According to harmonic transition-state theory on r2SCAN+rVV10//rev-vdW-DF2, the reaction Ru(Me-amd)2(CO)2* → Ru(CH3NC(CH3)NCH2)(Me-amd)(CO)2* + H* on Ru(0001) precovered with 5.0 O per nm² (1.59 nm² cell, Me-amd: N,N'-dimethylacetamidinate) (remark: the same calculation in rev-vdW-DF2 missed its lab check on clean surfaces' barriers; may be too fast, as any rise to the separated fragments isn't counted) has a lg(k_fwd/s⁻¹) at 200 °C of 6.6, a lg(k_fwd/s⁻¹) at 300 °C of 7.8, a lg(k_fwd/s⁻¹) at 400 °C of 8.6 and a decadic logarithm of the reactive sticking coefficient at 300 °C in the absence of blocking by the layer of 0.0. According to harmonic transition-state theory on r2SCAN+rVV10//rev-vdW-DF2, the reaction Mo(PF2)2(PF3)* → Mo(PF2)2* + PF3* on Mo(110) (remark: the same calculation in rev-vdW-DF2 missed its lab check on barriers; a ligand is bound by another atom than usual; the saddle is mainly another motion than the bond's breaking; a reactant or product has no intact minimum; further bonds break past the saddle) has a lg(k_fwd/s⁻¹) at 200 °C of 11.8, a lg(k_fwd/s⁻¹) at 300 °C of 11.9 and a lg(k_fwd/s⁻¹) at 400 °C of 12.0. At the harmonic transition-state theory on RPBE//rev-vdW-DF2 level, scission of surface-bound Rh(CH2CHCH2)2(CH2CHCH) into surface-bound Rh(CH2CHCH2)2 and CH2CHCH on Rh(111) (remark: the saddle has no imaginary mode on a rigid slab) shows a lg(k_fwd/s⁻¹) at 200 °C of 11.8, a lg(k_fwd/s⁻¹) at 300 °C of 12.0, a lg(k_fwd/s⁻¹) at 400 °C of 12.2 and a log10 of the reverse reaction rate per site in s⁻¹ at unit coverages and 300 °C of 8.4.